Calculated properties

When InLu3O6 (space group Pm) is calculated with DFT (PBE) (remark: doubtful), the reciprocal of the direction-averaged inverse hole effective mass is 1.249 m_0.
When ordered Mo0.5W0.5S2 (space group C2/m, #12) ((100) plane strained biaxially by +1%) is calculated with GFN1-xTB (tight binding), the reciprocal of the direction-averaged inverse hole effective mass is 0.989 m_0.
We ran DFT (PBEsol) on ordered W0.75Mo0.25Se1.5Te0.5 (space group Pmm2, #25) (+2% [001] uniaxial strain, lateral dimensions fixed) (remark: doubtful) and found that its reciprocal of the direction-averaged inverse hole effective mass is 0.975 m_0.
We ran rev-vdW-DF2 on ordered GeS0.25Se0.625Te0.125 (space group Pm, #6) (uniaxial strain ε = +1% along [100]) and found that its reciprocal of the direction-averaged inverse hole effective mass is 0.420 m_0, its energy relative to the unstrained structure is 0.070 meV atom⁻¹ and its σ_uniaxial (tensile > 0) is 0.186 GPa.
When Si (space group C2/m, #12) (uniaxial strain ε = +2.4% along [100]) is calculated with GFN1-xTB (tight binding), the reciprocal of the direction-averaged inverse hole effective mass is 0.360 m_0, the energy relative to the unstrained structure is 3.726 meV atom⁻¹ and the σ_uniaxial (tensile > 0) is 2.189 GPa. When unstrained Si (diamond, Fd-3m) is measured, the hole mass is 0.5 m_e (298 K).
When ScCu2InO4 (space group P-3m1) is calculated with DFT (PBE) (remark: doubtful), the reciprocal of the direction-averaged inverse hole effective mass is 1.247 m_0.
We ran PBEsol+U on CdO3Ti (space group Imma, #74) and found that its reciprocal of the direction-averaged inverse hole effective mass is 1.689 m_0.
We ran DFT (PBEsol) on ordered K1.5Na0.5CrO4 (space group P-3m1, #164) (uniaxial strain ε = +2% along [0001]) (remark: doubtful) and found that its reciprocal of the direction-averaged inverse hole effective mass is 4.000 m_0.
We ran vdW-DF-cx on Se2Zr (space group P4_2/nmc, #137) and found that its reciprocal of the direction-averaged inverse hole effective mass is 0.275 m_0.
We ran r2SCAN meta-GGA on ordered Mg0.2Zn0.8O (space group R3m, #160) and found that its reciprocal of the direction-averaged inverse hole effective mass is 0.685 m_0.
When Ba4GeSeTe4 (space group R3m, #160) is calculated with DFT (PBE), the reciprocal of the direction-averaged inverse hole effective mass is 0.514 m_0.
When Cd6S5Se (space group P3m1, #156) is calculated with DFT (PBE), the reciprocal of the direction-averaged inverse hole effective mass is 0.384 m_0, the polycrystalline shear modulus in the Voigt-Reuss-Hill approximation is 16.85 GPa, the E_VRH is 45.78 GPa, the c11 is 78.82 GPa and the c12 is 46.00 GPa.
When CaO2Zn (space group R-3m, #166) is calculated with LDA+U (remark: doubtful), the reciprocal of the direction-averaged inverse hole effective mass is 0.929 m_0.
We ran r2SCAN meta-GGA on forsterite (Mg2O4Si) (at 7.5 GPa) and found that its reciprocal of the direction-averaged inverse hole effective mass is 2.049 m_0.
We ran PBE+D3 on a freestanding sheet of CdF2 (uniaxial strain εxx = +3.2%, x ∥ shortest lattice vector) (remark: doubtful) and found that its reciprocal of the direction-averaged inverse hole effective mass is 2.883 m_0.
When ordered Ba0.5Ca0.5TiO3 (space group P4mm, #99) is calculated with DFT (PBE) (remark: doubtful), the reciprocal of the direction-averaged inverse hole effective mass is 1.400 m_0.
We ran r2SCAN meta-GGA on ordered In0.4Al0.6N (space group R-3m, #166) ((0001) plane strained biaxially by +2.4%) and found that its reciprocal of the direction-averaged inverse hole effective mass is 0.807 m_0, its energy relative to the unstrained structure is 19.53 meV atom⁻¹ and its average of the two in-plane principal stresses (tension taken as positive) is 12.55 GPa.
When ordered NaBr0.75Cl0.25 (space group Pm-3m, #221) (at 2 GPa) is calculated with rev-vdW-DF2, the reciprocal of the direction-averaged inverse hole effective mass is 0.957 m_0.
When cubic CdSe (space group F-43m, #216) is calculated with MS2, the reciprocal of the direction-averaged inverse hole effective mass is 0.216 m_0. In experiments on CdSe (P63mc), the hole mass is 0.6 m_e (density-of-states).
We ran PBE+D3(BJ) on ClIn2P (space group R3m, #160) (remark: doubtful) and found that its reciprocal of the direction-averaged inverse hole effective mass is 1.114 m_0.
We ran r2SCAN meta-GGA on double perovskite Cl6Cs2NaY (lattice parameters set to Cs2NaLaCl6 values) (remark: doubtful) and found that its reciprocal of the direction-averaged inverse hole effective mass is 2.029 m_0.
When AlGaO3 (space group R-3, #148) (+2.4% [0001] uniaxial strain, lateral dimensions fixed) is calculated with DFT-LDA, the reciprocal of the direction-averaged inverse hole effective mass is 1.605 m_0.
We ran AM05 on Cu2InGaO4 (space group C2/m) (remark: doubtful) and found that its reciprocal of the direction-averaged inverse hole effective mass is 2.806 m_0.
We ran DFT (PBEsol) on MgZn3O4 (space group Cc) (-1% biaxial strain in the (001) plane) and found that its reciprocal of the direction-averaged inverse hole effective mass is 0.681 m_0, its energy relative to the unstrained structure is 1.391 meV atom⁻¹ and its average of the two in-plane principal stresses (tension taken as positive) is -1.745 GPa.